monoclinic double perovskite MgLa₂HfO₆; mBJ; calculated max. energy gap near EF 4.734 eV; calculated highest occupied to lowest unoccupied eigenvalue gap 4.734 eV
K₃Cl₂I [P-3m1, #164]; LDA; electron band mass 0.40 m_0
ZrIBr2 [Ama2], Te substituting for I, 1 in 8; r²SCAN+D3(BJ) (remark: doubtful: the cells may differ in a second way, such as a distortion that only some of them made, so their differences needn't come from the stated change); lattice parameter a 6.336 Å; relative change in mean atomic volume 0.000 %
HfNiSi3 [Cmmm], (100) surface, 5.8 Å film; HSE (remark: doubtful: it includes the strain energy of another functional's geometry); surface formation energy 1.63 J/m²
alpha-Ti [P63/mmc], (10-11) surface, 11.0 Å film; SevenNet-l3i5 (machine-learned potential); surface formation energy 1.08 J/m² [measured: Ti (P63/mmc): mean surface energy = 1.7 J/m²]
MgZnIn₄Si₂N₈ [Amm2, #38]; HSE (remark: doubtful: it includes the strain energy of another functional's geometry); energy relative to the composition-weighted average of MgIn₂SiN₄ and ZnIn₂SiN₄ in their I-42m forms 0.335 meV/atom
Ca₂ZnGa₃Al₄ [P-4m2, #115], neutral native Ga interstitial (Gaᵢ), 30-atom cell, from the pure elements; vdW-DF2 (remark: doubtful: it includes the strain energy of another functional's geometry); defect formation enthalpy ΔHf 3.07 eV
Ta₂Mo₅ (001) [I4/mmm, #139], 11.1 Å film; SOGGA; density of electronic states g(E) within roughly 0.2 eV on either side of the Fermi level 1.410 states/eV per atom
La₂AuGe, slab model of the (110) surface, about 10 Å thick (on the ordered crystal's own axes), with Lu for the outermost La; GGA-PBEsol; electron work function 3.70 eV
GdCoBC [Cc]; GGA-PBEsol; density of electronic states g(E) within roughly 0.4 eV on either side of the Fermi level 0.575 states/eV per atom; spin polarisation near the Fermi level 2.89 %; highest spin moment of any atom 6.923 μ_B; energy relative to the composition-weighted average of GdCoC₂ and GdCoB₂ in their Cc forms -15.78 meV/atom
Ir₂Pd₃ [R-3m, #166]; GGA-PBEsol (remark: without LO-TO splitting); highest phonon wavenumber at q = 0 (without LO–TO splitting) 223 cm⁻¹
Au₇AgIn₂Sb₂ [I4/mmm, #139], P dopant on a Sb site (P_Sb), 1 in 4; GGA-PBEsol; lattice parameter a 3.936 Å; cell parameter along the c axis 32.95 Å; doped-site bond distance d_avg, averaged over the 5 nearest neighbours 2.729 Å; relative change in mean atomic volume -2.051 %